formula & space group & system & method & remark & result \\
\hline
bare InP(110) & - & N atom (bonded to H and 2 Si, and to In of the surface) of intact adsorbed SiMe3(NHSiMe3), coverage 0.68 per nm² & HSE06 ΔSCF on r2SCAN+rVV10 geometries & not checked against measurements & N 1s binding energy shift referenced to N bonded to H and 2 Si in gaseous SiMe3(NHSiMe3) 0.42 eV \\
otherwise H-covered Ge(001)-2×1 & - & reaction Ga(C2H5)3(g) → Ga(C2H5)2* + C2H5* (dissociative adsorption) at the two atoms of one dimer (bare Ge and bare Ge), 2.56 nm² cell & RPBE//r2SCAN+rVV10 & not checked against measurements & binding energy before reaction (negative if bound) 0.37 eV; reaction energy with the separated reactants as the zero of energy, to the product -1.01 eV \\
β-Si3N4 & P63/m & vacancy of Si next to interstitial H, net spin 0 μB at charge +1 and 1 μB at charge 0, in a metastable form at charge 0 & HISS & the same atoms are lower as another defect; other motions may carry the capture; such barriers missed their lab check, and real ones can be far lower & Marcus-theory energy barrier to electron capture, initial charge +1 1.64 eV \\
amorphous GaZnO_x (Ga/Zn = 1/2) & - & O atom (bonded to 4 Zn at 1.91 to 2.01 Å), melt-quench model no. 4, without defects & LAK on r2SCAN geometries & such values missed their lab check; a learned potential made the glass; the sign means little, as η is near 1 & C_Q (e²qQ/h) of ¹⁷O 1.63 MHz \\
h-boron nitride & P63/mmc, no. 194 & complex formed by the boron vacancy and a beryllium substitutional on boron, at the measured lattice, charge -1, spin 1/2, about C1 symmetry, nucleus: B with 3 N at 1.42 to 1.50 Å, 4.08 Å from the atom with the most spin & HSE & - & ¹¹B quadrupolar coupling constant C_Q 3.21 MHz; quadrupole asymmetry parameter 0.23; spin density integrated over the atom's Voronoi cell 0.007 electrons; site-projected net spin of s character (PAW sphere) 0.002 electrons; PAW-sphere p spin population of the atom 0.006 electrons \\
aqueous Zr(OH)3-OZr(OH)3 + H3PO4 reaction (Zr–O cleavage, ZrO2 cluster model) & - & 3 additional explicit H₂O, etchant at 1 mol L⁻¹, path starting with binding of the new group at the metal center & ωB97M-V/SMD//B3LYP-D4 & this method missed its lab check; includes the metal's uptake of water; the metal may hold too few waters; forms with a further bridge, which can be much lower, were left out & ΔE_elec of the H-transfer transition state TS2 vs. separated reactants -198.7 kJ mol⁻¹; ΔE(TS3, Zr–O cleavage) relative to isolated reactants -168.2 kJ mol⁻¹ \\
amorphous multicomponent oxide with In, Ga and Zn cations in a mole ratio of 3:2:1 & - & O atom (bonded to 1 In and 2 Ga; 3.47 Å from the defect) at an O vacancy (charge +2; the missing O was bonded to 1 In and 2 Ga; nearest metals In at 2.2 Å, Ga at 2.4 Å, Ga at 3.2 Å, In at 3.7 Å and Ga at 3.8 Å) & HSE06 on r2SCAN geometries & such values missed their lab check; a learned potential made the glass & C_Q (e²qQ/h) of ¹⁷O 5.54 MHz \\
perovskite-type SrTiO3/CaTiO3 superlattice with (110) interfaces & - & layering 2/2 (cation planes), stress-free, SG P-1, pseudocubic frame with a ≤ b, single-domain, 0 K, clamped lattice & GGA-PBEsol & the same calculation in r2SCAN+rVV10 missed its lab check; omits the quantum motion that keeps real SrTiO3 non-polar & out-of-plane ε_r between E = ±1 MV/cm 251; electric-field-induced polarisation along the stacking direction at 1 MV/cm 22.10 μC/cm2; energy stored per unit volume at 1 MV/cm along the layer normal 6.62 J/cm³ \\
Mg/Nb co-substituted Pca2₁ HfO2 (Mg on 3.12% of cation sites, Nb on 6.25% of cation sites) & - & stress-free, one Hf29Nb2MgO64 SQS, monodomain, 1 = long axis, 3 = polarization direction with fluorite as the nonpolar reference & DFT-LDA & not checked against measurements & elastic stiffness coefficient c44 (Voigt notation) 93 GPa; elastic stiffness coefficient c55 (Voigt notation) 98 GPa; elastic stiffness coefficient c66 (Voigt notation) 138 GPa \\
hexagonal gallium(III) nitride & - & complex formed by the nitrogen vacancy and a manganese substitutional on gallium, charge +2, spin 3/2, about Cs symmetry, nucleus: Ga with 3 N at 1.89 to 1.90 Å, 3.48 Å from the atom with the most spin, mean of 2 alike & HSE & may be spin-contaminated; the isotropic part lacks core polarization & smallest-magnitude principal value of the ⁶⁹Ga hyperfine tensor -15.9 MHz; middle principal value of A(⁶⁹Ga) by magnitude -16.4 MHz; ⁶⁹Ga A-tensor eigenvalue of largest magnitude -41.7 MHz \\
bare monoclinic-phase HfO2 (001) substrate & - & Cl atom (bonded to 2 Hf of the surface) of reacted AlCl3 (split into AlCl2 (on Hf and O) and Cl (on Hf)), coverage 0.95 × 10¹⁴ cm⁻² & PBEsol ΔSCF on r2SCAN+rVV10 geometries & its lab check passed, but had no case like this; the surface is metastable, as it has a lower form; other products may be lower & E_B(Cl 2p3/2) (adsorbate-free surface E_vac = 0, calibrated to one experimental line) 204.84 eV \\
the aqueous cleavage of the Ti-O bond of TiF3-OSi(OH)3 (a cluster model of a silicate of Ti) by H2O2 (keeping its O-O bond) & - & 3 further explicit waters, etchant at 1 mol/L, a path on which the metal first binds the new group & ωB97M-V/SMD//B3LYP-D4 & this method missed its lab check; includes the metal's uptake of water; the metal may hold too few waters; forms with a further bridge, which can be much lower, were left out & free-energy difference at 25 °C (fifth transition state, with Ti–O cleavage, minus separated reactants) -10.8 kJ mol⁻¹; relative Gibbs energy of the post-reaction complex (25 °C, separated reactants as zero) -33.6 kJ mol⁻¹ \\
the reaction HCHO* → CH2* + O* on Ru(0001) precovered with 5.9 C2H5 per nm² & - & 1.02 nm² cell & rev-vdW-DF2 & this method missed its lab check on clean surfaces' barriers; any barrier to entering the layer is left out & energy of the activated complex relative to the reactant in the gas phase 0.09 eV \\
Al diffusion along the coincidence interface of Rh(111) with Al-terminated α-Al2O3(0001) & - & surface cell ratio 3:1, misorientation 30°, ε1 = -2.2% and ε2 = -2.2% in Al2O3 & GGA-PBEsol & the same calculation in r2SCAN missed its lab check; an idealized interface; the cell's two interfaces act on each other across the thin layer & Al_Rh–V_Rh pair migration barrier along [-101] 1.63 eV; Al_Rh–V_Rh pair migration barrier along [1-21] 1.63 eV; aluminum interstitial or interstitialcy migration barrier in the [-101] direction 1.62 eV; aluminum interstitial or interstitialcy migration barrier in the [1-21] direction 1.62 eV \\
amorphous In-Ga oxide (In:Ga = 2:1) & - & O atom (bonded to 4 In; 3.85 Å from the defect) at interstitial H (charge -1; as H on metal; nearest metals In at 1.8 Å, In at 2.0 Å, In at 2.1 Å, Ga at 3.2 Å and In at 3.5 Å) & LAK on r2SCAN geometries & such values missed their lab check; a learned potential made the glass; usually not the lowest form at this charge & C_Q (e²qQ/h) of ¹⁷O 2.16 MHz \\
gas-phase abstraction Ni(EtCp)2 + CH3 → Ni(cyclo[C(CH2CH2)CHCHCHCH])(EtCp) + CH4 & - & - & ωB97X-D3(BJ) & - & S(products) − S(reactants) at 298 K and 1 bar -30.8 J/(mol K); zero-point vibrational energy contribution to the heat of reaction 7.8 kJ mol⁻¹ \\